Q: What does HSE06 hybrid DFT give for LaY₃Rh₃PtSbTe₃ [R3m]?
A: The calculated band gap is 0.82 eV.

Task: estimate the HSE06 hybrid DFT result for 2H-tungsten ditelluride [P6₃/mmc].
Answer: calculated band gap 1.27 eV
In the lab, WTe2 (1T') shows a band gap of 0.06 eV (monolayer, film, epitaxial, approximate, spin-orbit gap, STS and ARPES).

Task: estimate the r2SCAN meta-GGA result for AlSi₂C₄P [I4̄2m].
Answer: calculated band gap 1.71 eV

Task: estimate the HSE06 hybrid DFT result for CsGeSe₂ [C2/m].
Answer: calculated band gap 2.14 eV

Task: estimate the DD-r2SCANH with spin-orbit coupling result for ordered In₀.₅Ga₀.₅F₃ [R3̄].
Answer: calculated band gap 10.56 eV

Task: estimate the HSE06 hybrid DFT result for Sr₂SbI [R3̄m].
Answer: calculated band gap 1.72 eV

Task: estimate the HSE06 hybrid DFT result for KTlTa₂O₆ [Fm3̄m].
Answer: calculated band gap 1.73 eV

Task: estimate the HSE06+D3 result for NiAs₂S₄ [P2₁/c].
Answer: calculated band gap 1.63 eV

Q: What does HSE06 hybrid DFT give for AgAuAs₂Te₂ [Cc]?
A: The calculated band gap is 0.95 eV.

Task: estimate the r2SCAN meta-GGA result for PdAu [I4₁/amd].
Answer: calculated band gap 0.00 eV

Q: What does HSE06+D3 give for AgGaP₂S₆ [P3̄1c]?
A: The calculated band gap is 2.05 eV.

Task: estimate the r2SCAN meta-GGA result for ScB₃C₃ [P6̄2m].
Answer: calculated band gap 0.19 eV

Task: estimate the rev-vdW-DF2 result for Cd₃I₅Cl [P31m].
Answer: calculated band gap 2.24 eV

Task: estimate the HSE06 hybrid DFT result for W₅Si₃Te₃Se₇S₆ [Pm].
Answer: calculated band gap 1.83 eV

Q: What does HSEsol give for Li₂Ti₃Pd₂AuIn₃ [Imm2]?
A: The calculated band gap is 0.79 eV.

Q: What does GW (G0W0@r2SCAN) give for MgZn₂Ti₂Nb₂O₁₂ [R3̄] (start: r²SCAN)?
A: The calculated band gap is 5.30 eV.